crystal & system & method & remark & result \\
\hline
fluorinated monoclinic HfO2(-111), with 18.3 F per nm² & C atom (in CH3Al; bonded to 3 H and Al) of reacted AlHMe2 (split into CH3Al (on F) and CH4 (with no bond to the surface)), coverage 0.76 per nm² & r²SCAN+rVV10 & the surface is metastable, as it has a lower form; other products may be lower & C–H bond length 1.09 Å; C–Al bond length 1.91 Å; z coordinate relative to the highest non-hydrogen atom of the slab without adsorbate 2.5 Å \\
Ru(0001) with one fcc-bound H atom per top-layer Ru atom & C atom (bonded to 3 H, and to Ru of the surface) of intact adsorbed CH3, coverage 0.99 per nm² & r²SCAN+rVV10 & at best metastable, as a reacted form is lower & C–H bond length 1.09 Å; length of the C-Ru bond to the substrate 2.21 Å; z coordinate relative to the highest non-hydrogen atom of the slab without adsorbate 2.4 Å \\
Si(100)-(2×1) with every dimer capped by one OH and one H, the OH groups aligned on one side of the row & C atom (in a molecule with no bond to the surface; bonded to 3 H and O) of intact adsorbed SiMe3(OMe), coverage 0.85 per nm² & r²SCAN+rVV10 & the surface is metastable, as it has a lower form & C–H bond length 1.09 Å; C–O bond length 1.43 Å; z coordinate relative to the highest non-hydrogen atom of the slab without adsorbate 2.2 Å \\
(101)-oriented α-cristobalite SiO2 with a single-silanol surface concentration of 4.9 × 10¹⁴ cm⁻² & C atom (in C4H10InO3; bonded to 3 H and C; one of 2 alike) of the adsorbed product of the step O-InEt2* + O3 → O-InEt(OOOEt)* (earlier: InEt3 binds at O-H and loses Et as C2H6), coverage 0.61 per nm² & r²SCAN+rVV10 & the product may have lower forms & C–H bond length 1.09 Å; bonded C–C distance 1.53 Å; z coordinate relative to the highest non-hydrogen atom of the slab without adsorbate 1.8 Å \\
clean Al(111) & C atom (in C6H7; bonded to 3 H and C) of reacted Pt(MeCp)Me3 (split into C3H9Pt (on Al) and C6H7 (on Al)), coverage 0.91 per nm² & r²SCAN+rVV10 & other products may be lower & C–H bond length 1.09 Å; bonded C–C distance 1.49 Å; z coordinate relative to the highest non-hydrogen atom of the slab without adsorbate 4.1 Å \\
TaN(100) (cubic, clean, distorted) & C atom (bonded to H and 2 C; one of 4 alike) of intact adsorbed benzotriazole, coverage 0.65 per nm² & r²SCAN+rVV10 & the thin slab distorts; the surface is metastable, as it has a lower form & C–H bond length 1.08 Å; bonded C–C distance 1.39 Å; z coordinate relative to the highest non-hydrogen atom of the slab without adsorbate 3.2 Å \\
clean Mo(110) & C atom (bonded to H, 2 C and Co; one of 3 alike) of intact adsorbed CoCp2, coverage 0.89 per nm² & r²SCAN+rVV10 & partly dissociated, with a bond stretched by over 18% & C–H bond length 1.08 Å; bonded C–C distance 1.45 Å; C–Co bond length 2.03 Å; z coordinate relative to the highest non-hydrogen atom of the slab without adsorbate 3.0 Å \\
hydroxylated (001) surface of anatase TiO2 with 4.7 terminal OH groups per nm² & C atom (bonded to H and 2 N; C-N 1.33 to 1.34 Å) of intact adsorbed 1,2,4-triazole, coverage 0.78 per nm² & r²SCAN+rVV10 & the real surface's full reconstruction is left out & C–H bond length 1.08 Å; z coordinate relative to the highest non-hydrogen atom of the slab without adsorbate 1.4 Å \\
Cl-terminated Si0.5Ge0.5(100)-(2×1) (one Cl per dimer atom) & C atom (in C4H10AlO; bonded to H, O and 2 C) of reacted AlMe2(OiPr) (split into C4H10AlClO (with Cl from the slab, with no bond to the surface) and CH3 (on Ge)), coverage 0.82 per nm² & r²SCAN+rVV10 & one random arrangement of the alloy; other products may be lower & C–H bond length 1.10 Å; C–O bond length 1.42 Å; bonded C–C distance 1.52 Å; z coordinate relative to the highest non-hydrogen atom of the slab without adsorbate 2.5 Å \\
amorphous Al2O3 surface at a coverage of 7.2 OH per nm² & C atom (bonded to 3 H and C; one of 12 alike) of intact adsorbed Hf(OtBu)4, coverage 0.45 per nm² & r²SCAN+rVV10 & one small patch, and a learned potential made the glass; the surface is metastable, as it has a lower form; partly dissociated, with a bond stretched by over 18%; a bond of the surface opens & C–H bond length 1.09 Å; bonded C–C distance 1.53 Å; z coordinate relative to the highest non-hydrogen atom of the slab without adsorbate 1.2 Å \\
(0001) face of wurtzite-structure ZnO after hydroxylation, carrying 5.6 OH bridges per nm² & C atom (bonded to 3 H and C; C-C 1.53 Å) of intact adsorbed acetylacetone (enol), coverage 0.92 per nm² & r²SCAN+rVV10 & the slab has an unscreened polarization field; at best metastable, as a reacted form is lower; a bond of the surface opens & C–H bond length 1.09 Å; z coordinate relative to the highest non-hydrogen atom of the slab without adsorbate 2.7 Å \\
bare β-Ga2O3(010) & C atom (in C4H12N2Si; bonded to 3 H and N; C-N 1.49 Å; one of 3 alike) of reacted SiH(NMe2)3 (split into C4H12N2Si (on Ga and O), H (on Ga) and C2H6N (on Ga)), coverage 0.73 per nm² & r²SCAN+rVV10 & the surface is metastable, as it has a lower form; other products may be lower & C–H bond length 1.09 Å; z coordinate relative to the highest non-hydrogen atom of the slab without adsorbate 2.2 Å \\